Calculated properties

Q: What does r²SCAN+rVV10 give for atomic N adsorbed on hydroxylated monoclinic HfO2(-111), with 2.3 terminal OH, 2.3 bridging OH and 2.3 H2O per nm² (coverage 0.76 per nm²) (remark: at best metastable, as a reacted form is lower in r2SCAN+rVV10; a bond of the surface opens)?
A: The sum of the net atomic Bader charges over the adsorbate is -0.58 e, the E_vac(after adsorption) − E_vac(before adsorption) is 0.17 eV and the adsorbate magnetic moment, Hirshfeld spin analysis, magnitude is 0.53 μ_B.

Task: estimate the r2SCAN meta-GGA result for an O atom (bonded to 4 Zn; 3.62 Å from the defect) at interstitial H (charge +1; as a hydroxyl; nearest metals Zn at 2.5 Å, Zn at 2.5 Å, Zn at 2.6 Å, Zn at 2.6 Å and Zn at 2.6 Å) in amorphous ternary oxide containing indium and zinc in a mole ratio of 1 to 3 (remark: such values missed their lab check; a learned potential made the glass; includes a lasting rearrangement of the glass; the sign means little, as η is near 1).
Answer: NQCC C_Q for ¹⁷O 2.91 MHz and asymmetry η_Q of the quadrupole coupling tensor 0.91

Q: What does ωB97M-V//ωB97X-D3(BJ) give for gaseous RuH2(PF3)3 (name: dihydridotris(trifluorophosphine)ruthenium)?
A: The change in cation energy upon geometry optimization from the neutral structure (cation rearranges) is -1.72 eV and the ΔE for anion relaxation from the neutral equilibrium structure is -0.54 eV.

Q: What does transition-state theory on rev-vdW-DF2//r²SCAN+rVV10 give for the reaction [C6H15O3Si]* + HfCl4 → Cl* + [C6H15O3Si]HfCl3* at a full inhibitor layer of trimethoxy(propyl)silane (bound by Si(nPr)(OMe)3 → SiC6H15O3* + ½ H2; 1.9 per nm²) on clean (0001) surface of ruthenium (1.57 nm² surface unit cell, gas-phase pressure of 10 Pa) (remark: not checked against measurements; from a constrained structure, not a true saddle; with estimated vibrations)?
A: The log10 of the surface reaction rate constant relative to the adsorbed state, k in s⁻¹, T = 250 °C is 7.4.

Q: What does ωB97M-V//ωB97X-D3(BJ) give for the gas-phase ion-pair formation e⁻ + Zr(NH2)(NMe2)2 → Zr(NH2)(NMe2)⁺ + NMe2⁻ + e⁻ (remark: not checked against measurements)?
A: The thermodynamic energy threshold E_thr at 0 K is 9.13 eV.

Task: estimate the HSE06 on r²SCAN geometries result for a Ga atom (neighbours O at 1.82, 1.87, 2.06 and 2.34 Å; H at 1.55 Å; nearest metal Ga at 2.87 Å; 1.55 Å from the defect) at an O vacancy holding two H (charge 0; as two H on metals; the missing O was bonded to 1 In and 2 Ga; nearest metals Ga at 1.9 Å, Ga at 2.0 Å, In at 2.3 Å, In at 3.2 Å and Ga at 3.2 Å) in amorphous In-Ga oxide (In:Ga = 3:1) (remark: such values missed their lab check; a learned potential made the glass; the sign means little, as η is near 1).
Answer: ⁷¹Ga QCC (C_Q) -35.0 MHz and asymmetry η_Q of the quadrupole coupling tensor 0.91

Task: estimate the PBEsol on HSE06 geometries result for interstitial H (charge +1; 1.3 Å into the amorphous SiO2 from the interface; nearest its centre are H at 0.0 Å, O at 1.0 Å and O at 1.9 Å) in a stack of SiO2-on-silicon system with (110) substrate orientation (remark: atoms' shifts narrowly missed their lab check; one small model of the interface).
Answer: change in initial-state O 1s binding energy caused by the defect at one atom 1.0 Å from its centre 2.74 eV, change in initial-state O 1s binding energy caused by the defect at one atom 1.9 Å from its centre 1.01 eV, change in initial-state Si 2p binding energy caused by the defect at one atom 2.3 Å from its centre 1.18 eV, change in initial-state Si 2p binding energy caused by the defect at one atom 2.5 Å from its centre 0.92 eV, change in initial-state O 1s binding energy caused by the defect at one atom 2.6 Å from its centre 0.88 eV and change in initial-state O 1s binding energy caused by the defect at one atom 2.7 Å from its centre 0.48 eV

Q: What does GGA-PBEsol give for Mn on the W site at the coincidence interface between tetragonal WSi2(110) and Ti-terminated TiN(111) (one solute atom per 0.71 nm², with TiN strained 1.2% and 0.4% to fit a 4:9 surface-cell match at 0.2° rotation) (remark: the same calculation in r2SCAN missed its lab check; an idealized interface, with no sites tried inside the TiN; the conductor would break within itself first)?
A: The ΔW_sep per solute atom (Rice-Wang), solute on the TiN fracture surface, negative for embrittlement is 2.52 eV.